When gaseous Mn(allyl)2 (name: bis(allyl)manganese) is calculated with B2GP-PLYP-D3(BJ)//ωB97X-D3(BJ) (remark: not checked against measurements; a ground state's spin is unsure; spin-contaminated), the vertical ionization energy is 6.51 eV, the adiabatic ionization energy (the cation is rearranged) is 6.16 eV and the adiabatic electron affinity is 0.36 eV.

When gaseous As(CF3) (name: (trifluoromethyl)arsenic) is calculated with ωB97M-V//ωB97X-D3(BJ) (remark: not checked against measurements), the vertical ionization energy is 9.89 eV, the adiabatic ionization energy (the cation is rearranged) is 8.55 eV, the vertical electron affinity is 1.64 eV, the adiabatic electron affinity is 1.77 eV and the anion vertical detachment energy is 1.86 eV.

We ran r2SCAN-D4//ωB97X-D3(BJ) on gaseous ZrCl3(NEtMe) (name: trichloro(ethylmethylamido)zirconium) (remark: not checked against measurements) and found that its vertical ionization energy is 8.81 eV, its adiabatic ionization energy is 8.23 eV, its vertical electron affinity is 0.38 eV, its adiabatic electron affinity is 1.00 eV and its anion vertical detachment energy is 1.48 eV.

When gaseous BaMe (name: methylbarium) is calculated with ωB97M-V//ωB97X-D3(BJ) (remark: not checked against measurements), the vertical ionization energy is 4.57 eV, the adiabatic ionization energy is 4.54 eV, the vertical electron affinity is 0.77 eV, the adiabatic electron affinity is 0.80 eV and the anion vertical detachment energy is 0.79 eV.

When gaseous Mo(NtBu)2(OH)2 (name: bis(tert-butylimido)dihydroxomolybdenum) is calculated with ωB97M-V//ωB97X-D3(BJ) (remark: not checked against measurements), the vertical ionization energy is 8.55 eV, the adiabatic ionization energy is 7.63 eV, the adiabatic electron affinity is 0.86 eV and the anion vertical detachment energy is 1.98 eV.

We ran r2SCAN-D4//ωB97X-D3(BJ) on gaseous Zn(tBu)2 (name: bis(tert-butyl)zinc) (remark: this method's mean absolute error is over its lab check's limit) and found that its vertical ionization energy is 7.42 eV.

When gaseous PH2(tBu) (name: (tert-butyl)phosphine) is calculated with r2SCAN-D4//ωB97X-D3(BJ) (remark: this method's mean absolute error is over its lab check's limit), the vertical ionization energy is 8.99 eV.

When gaseous Al(NMe2)2 (name: bis(dimethylamido)aluminium) is calculated with CCSD(T)//ωB97X-D3(BJ) (remark: not checked against measurements), the vertical ionization energy is 7.13 eV, the adiabatic ionization energy is 6.27 eV, the vertical electron affinity is 0.80 eV, the adiabatic electron affinity is 1.22 eV and the anion vertical detachment energy is 1.53 eV.

We ran B2GP-PLYP-D3(BJ)//ωB97X-D3(BJ) on gaseous ZnEt2(SMe2) (name: (dimethyl sulfide)diethylzinc) (remark: not checked against measurements) and found that its vertical ionization energy is 7.98 eV and its adiabatic ionization energy is 7.13 eV.

We ran ωB97M-V//ωB97X-D3(BJ) on gaseous P(iPr)Cl2 (name: dichloro(isopropyl)phosphine) and found that its vertical ionization energy is 9.39 eV.

We ran ωB97M-V//ωB97X-D3(BJ) on gaseous EtSH (name: ethanethiol) and found that its vertical ionization energy is 9.27 eV and its adiabatic ionization energy is 9.17 eV.

When gaseous SbMe3 (name: trimethylantimony) is calculated with B2GP-PLYP-D3(BJ)//ωB97X-D3(BJ) (remark: not checked against measurements), the vertical ionization energy is 8.34 eV and the adiabatic ionization energy is 7.84 eV.